Q: What does HSE give for the (101) Hf5Ru4Ni surface (P4/mmm, no. 123) (12.5 Å thick) (remark: doubtful: it includes the strain energy of another functional's geometry)?
A: The γ_surf is 2.8 J m⁻².

Task: estimate the GGA-PBEsol result for a neutral Sn vacancy (site 1 of 3) in Ni2Au3CuSn6 (P-3m1) (36-atom cell, from the pure elements).
Answer: defect formation enthalpy ΔHf 1.6 eV

Task: estimate the r2SCAN+rVV10 result for Bi on the Mo site (Bi_Mo) in wolframite-type NiMoO4 (P2/c, no. 13) (on 1 of 8 sublattice sites) (remark: not the ground state).
Answer: energy of substitution 6.1 eV

Q: What does r2SCAN-L give for the (11-20) Nb4Rh surface (R-3m, no. 166) (9.1 Å thick)?
A: The N(E) within ~0.2 eV of EF is 1.070 states/eV per atom.

Q: What does GGA-PBEsol give for the (100) CaRhIrSn2 surface (P4/nmm, no. 129) (4.4 Å thick)?
A: The electron work function is 3.9 eV.

Q: What does AM05 give for the (11-20) surface of Fe2Co2Ni (R3m) (6.2 Å film)?
A: The net spin moment is 1.9 μB per atom.

Task: estimate the LDA result for a film, in (001) orientation, of GaBr2 (with a thickness of about 10 Å).
Answer: E_vac − E_VBM 6.9 eV

Task: estimate the HSE result for a film, in (10-10) orientation, of Li3LaAs2 (around 11 angstroms thick, outermost lithium swapped out for silver).
Answer: CBM depth below vacuum 4.4 eV

Task: estimate the GGA-PBEsol result for Th2Pb2IBr11 (P1).
Answer: highest Γ-point phonon frequency of the simulation cell 204.3 1/cm, formation energy referenced to the P-31c phases of ThPbI6 and ThPbBr6 1.357 meV/atom and harmonic mean of the directional hole effective masses 0.668 mₑ

Task: estimate the TASK result for a neutral Sn antisite on the S site (Sn_S) (site 5 of 8) in Ti2SnPtS8 (P3m1, no. 156) (36-site supercell).
Answer: net spin magnetisation per cell 0.000 μB and largest atomic spin magnetic moment 0.001 μB

Task: estimate the GGA-PBEsol result for Cd on the Pd site (Cd_Pd) (next to 7 Ga, 1 Hf and 6 Pd) in HfPd3Ga2 (P-3m1, no. 164) (on 1 of 18 sublattice sites).
Answer: N(E) within ~0.4 eV of EF 0.456 states/eV per atom

Q: What does r2SCAN+rVV10 give for SrMg2P2O8 (P-3, no. 147)?
A: The ΔEf is -3.0 eV per atom.

Q: What does MACE-MPA-0 (machine-learned potential) give for TiRu2Ni2Al3 (Amm2, no. 38)?
A: The ΔEf is -0.7 eV per atom.

Q: What does PET-OMat-S (machine-learned potential) give for Sr4Mg4Ga3Sn (Pm, no. 6)?
A: The ΔEf is -0.4 eV per atom.

Q: What does r2SCAN+D3(BJ)-ATM give for a neutral Te antisite on the Sb site (Te_Sb) in a sheet of SnBiSbTe4 (28-site supercell)?
A: The theoretical HOMO-LUMO energy gap ΔEHL is 0.000 eV.

Task: estimate the GGA-PBEsol result for a (10-10) film of TaAu5 (about 13 Å thick ({11-20} on the underlying hexagonal axes), with Hg for the outermost Au).
Answer: theoretical energy band gap 0.0 eV